According to r2SCAN meta-GGA, polar orthorhombic (Pca21) HfO2 with Mg on 3.12% of the cation sites and Ta on 6.25% of the cation sites (stress-free, one quasi-random Hf29Ta2MgO64 cell, single domain, axis 1 the long one and 3 along the polarization as counted from fluorite) (remark: not checked against measurements) has a piezoelectric stress coefficient e33 of -1.31 C/m², a piezoelectric stress coefficient e31 of -2.04 C/m², a piezoelectric stress coefficient e32 of -1.49 C/m², a piezoelectric stress coefficient e15 of -0.33 C/m² and a piezoelectric stress coefficient e24 of 0.62 C/m².
According to LAK ΔSCF on r²SCAN geometries, an O atom (neighbours Ga at 1.91 Å (which has 4 O), Ga at 1.98 Å (5 O), In at 2.27 Å (6 O), In at 2.40 Å (3 O); 2.51 Å from the defect) at an O vacancy with one H 2.6 Å away (charge -1; as H on metal; the missing O was bonded to 2 In and 1 Ga; the metals nearest to the vacant site are In at 1.4 Å, In at 1.9 Å, Ga at 2.2 Å, In at 3.4 Å and In at 3.4 Å) in amorphous oxide of In and Ga in the atomic ratio 2:1 (remark: not checked against measurements; a learned potential made the glass; metals trap two of the electrons, and in HSE06 such forms are almost never as stable as charge +1; without the cell's charged background, about 0.2 eV higher per unit of positive charge) has an O 1s chemical shift in binding energy, referenced to the average of all O sites in the defect-free film of 0.28 eV.
According to r2SCAN meta-GGA, an O atom (neighbours Zn at 1.93 Å (which has 4 O), Zn at 1.97 Å (4 O), Zn at 1.97 Å (4 O), In at 2.20 Å (5 O); 2.74 Å from the defect) at an O vacancy (charge 0; the missing O was bonded to 2 In and 2 Zn; nearest metals Zn at 1.7 Å, In at 2.1 Å, In at 2.1 Å, Zn at 2.7 Å and Zn at 3.3 Å) in amorphous oxide of In and Zn in the atomic ratio 1:2 (remark: not checked against measurements; a learned potential made the glass; it may ionize in a larger cell; with the core hole its sign may differ) has a ΔEB(O 1s, initial state) with respect to the pristine-film O average of 0.32 eV and a ΔEB(O 1s, initial state) with respect to the same site in the defect-free cell of 0.36 eV.
According to HSE06 ΔSCF on r²SCAN+rVV10 geometries, a surface Hf atom (bonded to 6 O, and to O of the adsorbate; 1.0 Å below the adsorbate-free surface's top heavy atom) beside the adsorbed product of the step O-Hf(C5H5)(NMe2)2* + H2O → O-Hf(C5H5)(NMe2)(OH)* + HNMe2 (earlier: HfCp(NMe2)3 binds at O-H and loses NMe2 as HNMe2) on hydroxylated monoclinic HfO2 (001) facet with 7.6 μ-OH groups per nm² (0.95 nm⁻² coverage) (remark: its lab check passed, but had no case like this; its calibration, in a metal, may not carry over; the product may have lower forms; less sure for a transition metal in a compound) has a Hf 4f7/2 core-level binding energy (CLBE, from the surface's pre-adsorption vacuum level, aligned to one measured peak) of 21.44 eV.